{"formula": "CsAgCdTe₂", "sg": "I-4m2, No. 119", "xc": "BLYP", "electron effective mass [m_e]": 0.16}
{"formula": "Al₃P₂As", "sg": "Imm2, No. 44", "xc": "DFT (LDA)", "remark": "doubtful", "electron effective mass [m_e]": 0.31}
{"formula": "In2S2BrI", "sg": "Cm", "xc": "r2SCAN+D3(BJ)", "electron effective mass [m_e]": 0.26}
{"formula": "NbVO₅", "sg": "P4/nmm, No. 129", "xc": "DFT-PBEsol", "remark": "doubtful", "electron effective mass [m_e]": 0.93}
{"formula": "Sr₃Zn₃BiAs₂H₃", "sg": "R3, No. 146", "xc": "DFT-PBEsol", "electron effective mass [m_e]": 0.10}
{"formula": "SrNi2F6", "sg": "P-31m", "xc": "AK13", "remark": "doubtful", "electron effective mass [m_e]": 8.73}
{"formula": "In₂Se₂S", "sg": "Cm, No. 8", "xc": "r2SCAN+D3(BJ)", "electron effective mass [m_e]": 0.14}
{"formula": "Cs₂OsO₂Cl₄", "sg": "C2/m, No. 12", "xc": "r2SCAN+D3(BJ)-ATM", "remark": "doubtful", "electron effective mass [m_e]": 6.26}
{"formula": "SrZrF6", "sg": "Fm-3m", "xc": "DFT-PBEsol", "remark": "doubtful", "electron effective mass [m_e]": 3.11}
{"formula": "ordered AlP₀.₂Sb₀.₈", "sg": "R3m, No. 160", "xc": "DFT-PBEsol", "remark": "doubtful: the gap is so narrow that the bands may be inverted", "electron effective mass [m_e]": 0.13}
{"formula": "Ga₃AlP₃N", "sg": "Pm, No. 6", "xc": "DFT-r2SCAN", "electron effective mass [m_e]": 0.20}
{"formula": "Fr2Se2S", "sg": "Cmc21", "xc": "rMS-RPBEl", "remark": "doubtful: it relaxed to a cell whose proportions differ from the given one's by over 8%", "electron effective mass [m_e]": 0.76}
{"formula": "Al₂SnSe", "sg": "I-42d, No. 122", "xc": "r2SCAN+D3(BJ)", "electron effective mass [m_e]": 0.36}
{"formula": "ordered W₀.₅Mo₀.₅O₃", "sg": "R3m, No. 160", "xc": "N12", "electron effective mass [m_e]": 0.90}
{"formula": "MgCdCuInSe₄", "sg": "Cm, No. 8", "xc": "HSE12s", "electron effective mass [m_e]": 0.14}
{"formula": "CaC₂N₂SeS", "sg": "P-1, No. 2", "xc": "DFT-PBEsol", "remark": "doubtful: it relaxed to a cell whose proportions differ from the given one's by over 8%", "electron effective mass [m_e]": 1.20}
{"formula": "BaSrInAsO6", "sg": "F-43m", "xc": "DFT-r2SCAN", "electron effective mass [m_e]": 0.19}
{"formula": "BiSb₃O₆", "sg": "Pc, No. 7", "xc": "DFT-r2SCAN", "electron effective mass [m_e]": 0.55}
{"formula": "MgWO₄", "sg": "Cmcm, No. 63", "xc": "TASK", "remark": "doubtful", "electron effective mass [m_e]": 5.83}
{"formula": "Al₇PSb₆", "sg": "I-4m2, No. 119", "xc": "DFT-PBEsol", "electron effective mass [m_e]": 0.21}
{"formula": "Na₂S₂O₅", "sg": "P2₁/m, No. 11", "xc": "DFT-r2SCAN", "electron effective mass [m_e]": 1.71}
{"formula": "ZnInGaSnN₄", "sg": "Pm, No. 6", "xc": "mBJ", "electron effective mass [m_e]": 0.12}
{"formula": "KAuTe₂", "sg": "P4/mbm, No. 127", "xc": "TASK", "electron effective mass [m_e]": 0.65}
{"formula": "Ti₃CO₈", "sg": "P1, No. 1", "xc": "HISS", "electron effective mass [m_e]": 2.93}
{"formula": "CaGeS₂", "sg": "Pm, No. 6", "xc": "DFT-r2SCAN", "electron effective mass [m_e]": 0.29}
{"formula": "VMnAl2", "sg": "F-43m", "xc": "HLE17", "remark": "doubtful: the gap is so narrow that the bands may be inverted", "electron effective mass [m_e]": 0.66}
{"formula": "ordered Ga₀.₅Al₀.₅Te₀.₁₂₅Se₀.₈₇₅", "sg": "P3m1, No. 156", "xc": "optPBE-vdW", "electron effective mass [m_e]": 0.15}
{"formula": "La₃O₄I", "sg": "P4/mmm, No. 123", "xc": "AM05", "electron effective mass [m_e]": 1.93}
{"formula": "GaPSSe3", "sg": "P1", "xc": "vdW-DF3-opt1", "electron effective mass [m_e]": 0.64}
{"formula": "ordered Cd₀.₁₂₅Zn₀.₈₇₅Te", "sg": "P3m1, No. 156", "xc": "DFT-r2SCAN", "electron effective mass [m_e]": 0.11}
{"formula": "Ba₂PbSrO₄", "sg": "P4/mmm, No. 123", "xc": "DFT-PBEsol", "remark": "doubtful", "electron effective mass [m_e]": 0.36}
{"formula": "RbNaLi2Se2", "sg": "P4mm", "xc": "PBEsol+SOC", "electron effective mass [m_e]": 0.26}